C13H11Cl2CuN3OS (space group P-1)
functional: r2SCAN+rVV10
formation energy: -0.1 eV per atom

KCd2AtO6 (space group R3)
functional: DFT (r2SCAN)
formation energy: -0.9 eV per atom